Calculated properties

We ran DFT (r2SCAN) on Hf0.5Zr0.5O2:Y (Pca2₁, 6.25% cation-site substitution, 1.56% of O sites vacant for charge balance) ((111) film at 0% biaxial strain, one quasi-random Hf15Zr15Y2O63 cell) (remark: not checked against measurements) and found that its lattice constant a is 5.271 Å, its lattice constant b is 5.069 Å and its lattice constant c is 5.113 Å.
We ran ωB97M-V//r2SCAN+rVV10 with a CCSD(T) cluster correction on the etch step (*Ge)2GeCl2 + Cl2(g) → (*Ge)GeCl3 + *GeCl (Cl2 breaking the Ge-Ge back bond; once the site has reacted with 1 Cl2) on Si0.5Ge0.5(100)-(2×1), with one Cl on each dimer atom (at a site where one Ge atom starts bonded to Cl at 2.14, Cl at 2.25, Ge at 2.43, Ge at 2.53 Å, 1.22 nm² cell) (remark: not checked against measurements; includes the strain of a crowded layer; one random arrangement of the alloy) and found that its adsorption energy before reaction (negative if bound) is -0.18 eV and its reaction energy (from the separated reactants to the product) is -2.29 eV.
When the gas-phase dissociative electron attachment e⁻ + ZrCl3(OMe) → ZrCl3⁻ + OCH3 is calculated with B2GP-PLYP-D3(BJ)//ωB97X-D3(BJ) (remark: not checked against measurements; a ground state's spin is unsure; spin-contaminated), the thermochemical threshold energy at 0 K is 3.81 eV.
When the reaction O-H* + MoCl5 → O-MoCl4* + HCl at a full inhibitor layer of (3-aminopropyl)triethoxysilane (bound by APTES + H* → SiC7H18NO2* + C2H6O; 1.4 per nm²) on amorphous SiO2 with 4.1 OH per nm² (1.45 nm² cell) is calculated with r2SCAN+rVV10 (remark: not checked against measurements; an unconfirmed saddle; one patch of a glass that a learned potential made; the slab has a lower form), the transition-state energy (relative to the separated reactants) is 0.09 eV, the activation barrier (from the adsorbed state) is 0.75 eV and the shift of the transition-state energy by the inhibitor (inhibited less uninhibited surface, each at its best site) is 0.51 eV.